Computed values

compound	case	theory	remark	result
hydroxylated m-ZrO2(-111) slab carrying 4.5 bridging OH groups per square nanometre	reaction O-H* + Ta(NMe2)5 → O-Ta(NMe2)4* + HNMe2 (first ligand exchange), simulation cell of area 1.33 nm²	r2SCAN+rVV10	not checked against measurements; includes a rearrangement of the surface	adsorption energy before reaction (negative if bound) -1.51 eV
hydroxylated anatase TiO2(001), with 4.7 terminal OH per nm²	etch step *Ti + *OH + HI(g) → *Ti-I + H2O(g) (HI turning OH into H2O), 1.28 nm² cell	RPBE//r2SCAN+rVV10	not checked against measurements	adsorption energy before reaction (negative if bound) -0.04 eV; reaction energy (from the separated reactants to the separated products) 1.49 eV; reaction energy (from the separated reactants to the separated products, at the best site found) 0.19 eV; reaction energy (from the separated reactants to the adsorbed products, before desorption) 0.26 eV
Si(100)-(2×1), with one H on each dimer atom	etch step (*Si)2(*SiH)CF + HF(g) → (*Si)2CHF + *SiHF (HF breaking the C-Si dimer bond; C in place of the reacting Si atom), 1.18 nm² cell	HSE06-D3(BJ)//r2SCAN+rVV10 with a ωB97M-V cluster correction	not checked against measurements	adsorption energy before reaction (negative if bound) -0.35 eV
β-Si3N4(0001) with 6.0 × 10¹⁴ NH2/cm² and 6.0 × 10¹⁴ NH/cm²	etch step (*N)2(*NH)Ge(NH2) + HCl(g) → (*N)2(*NH)GeCl + NH3(g) (HCl replacing NH2; Ge in place of the reacting Si atom), in-plane cell area of 1.50 nm²	HSE06-D3(BJ)//r2SCAN+rVV10 with a CCSD(T) cluster correction	not checked against measurements; a proton is already shared or passed in the adsorbed state	adsorption energy before reaction (negative if bound) -0.90 eV
α-cristobalite SiO2(101) with 4.9 single silanols per nm²	reaction O-SiH(NMe2)2* + glycol → O-SiH(NMe2)(OCH2CH2OH)* + HNMe2 (co-reactant's ligand exchange; following O-H* + SiH(NMe2)3 → O-SiH(NMe2)2* + HNMe2; the grafted Si is bonded to one O of the surface), 1.63 nm² cell	RPBE//r2SCAN+rVV10	not checked against measurements	adsorption energy before reaction (negative if bound) -0.32 eV; reaction energy (from the separated reactants to the separated products) -0.53 eV; reaction energy (from the separated reactants to the separated products, at the best site found) -0.75 eV; reaction energy (from the separated reactants to the adsorbed products, before desorption) -0.66 eV; desorption energy of the gaseous product 0.12 eV
(100) LiF surface	ligand transfer F* + BF2Cl → Cl* + BF3, which hands Cl to a top Li atom (originally bonded to 5 F), cell area 1.18 nm²	r2SCAN+rVV10	not checked against measurements	adsorption energy before reaction (negative if bound) -1.01 eV; reaction energy (from the separated reactants to the adsorbed products, before desorption) 0.30 eV; reaction energy (from the separated reactants to the separated products, in the surface's lowest form found) -0.35 eV
Ge(111), with one H on each top Ge atom	etch step (*Ge)GeI3 + H(g) → *Ge• + GeHI3(g) (H• breaking the last Ge-Ge back bond), 1.25 nm² cell	HSE06-D3(BJ)//r2SCAN+rVV10 with a ωB97M-V cluster correction	not checked against measurements	adsorption energy before reaction (negative if bound) 0.05 eV
clean InN(0001)-(2×2) surface with In adatoms	reaction CH4(g) → CH3* + H* (dissociative adsorption; CH3 goes to the In rest atom and H to the In adatom) at an adatom and the nearest rest atom (bare In and bare In), surface supercell of 1.30 nm²	HSE06-D3(BJ)//r2SCAN+rVV10	not checked against measurements; its electronic state is in doubt; the surface has already gained unpaired spins	adsorption energy before reaction (negative if bound) -0.36 eV
chlorinated α-Al2O3(0001) (terminal Cl: 5.1 per nm², bridging OH: 5.1 per nm²)	reaction O-H* + GaMe3 → O-GaMe2* + CH4 (first ligand exchange), surface supercell of 1.37 nm²	rev-vdW-DF2//r2SCAN+rVV10	not checked against measurements	adsorption energy before reaction (negative if bound) -0.35 eV
otherwise clean AlN(10-10)	reaction SiH2Cl2(g) + NH2* → NH(SiH2Cl)* + HCl(g) (exchange with a surface group; the two bonds swap partners) at a surface Al atom, a neighbouring N bears H, 1.23 nm² cell	r2SCAN+rVV10	not checked against measurements; the reference surface relaxed to a lower form; the surface rearranged as it relaxed	adsorption energy before reaction (negative if bound) -3.27 eV; reaction energy (from the separated reactants to the separated products) -0.04 eV
tetragonal SrTiO3(001) exposing a bare TiO2 surface plane	etch step *TiCl + HCl(g) → *TiCl-Cl + H (on 1 O) (HCl splitting its H-Cl bond; once the site has reacted with 1 HCl), cell area 1.21 nm²	HSE06-D3(BJ)//r2SCAN+rVV10	not checked against measurements	adsorption energy before reaction (negative if bound) -0.93 eV
unpassivated clean InAs(110) surface	reaction AsH3(g) → AsH2* + H* (dissociative adsorption; AsH2 goes to the In atom and H to the As atom) at two bonded surface atoms (bare In and bare As), surface supercell of 1.57 nm²	HSE06-D3(BJ)//r2SCAN+rVV10	not checked against measurements	adsorption energy before reaction (negative if bound) -0.75 eV; reaction energy (from the separated reactants to the product) -0.87 eV
mono-F diamond(100)-(2×1), one F per dimer atom	etch step (*C)2(*CF)CF + F(g) → (*C)(*CF)CF2 + *C• (F• breaking the C-C back bond), cell area 1.01 nm²	rev-vdW-DF2//r2SCAN+rVV10	not checked against measurements	adsorption energy before reaction (negative if bound) -0.11 eV; reaction energy (from the separated reactants to the product) 1.55 eV
fluorinated wurtzite ZnO(10-10), with 11.9 F per nm²	ligand transfer F* + TiBr4 → Br* + TiFBr3, which hands Br to a top Zn atom (originally bonded to 4 F and 1 O), 1.34 nm² cell	RPBE//r2SCAN+rVV10	not checked against measurements; a ligand has nearly transferred in the adsorbed state; the surface is metastable, as it has a lower form	adsorption energy before reaction (negative if bound) 1.28 eV
H-terminated Si0.5Ge0.5(100)-(2×1) with one H per dimer atom	etch step (*Ge)2(*SiH)Ge• + IF5(g) → (*Ge)2(*SiH)GeF + IF4(g) (the dangling bond taking F from IF5), in-plane cell area of 1.22 nm²	HSE06-D3(BJ)//r2SCAN+rVV10	not checked against measurements; one random arrangement of the alloy	adsorption energy before reaction (negative if bound) -0.39 eV
bare amorphous InGaZnO4	reaction Si2Cl6 → SiCl3* + SiCl3* (dissociative adsorption; SiCl3 = trichlorosilyl), 1.16 nm² cell	rev-vdW-DF2//r2SCAN+rVV10	not checked against measurements; one patch of a glass that a learned potential made	adsorption energy before reaction (negative if bound) -1.64 eV; reaction energy (from the separated reactants to the product) -2.51 eV; reaction energy (from the separated reactants to the product, at the best site found) -2.87 eV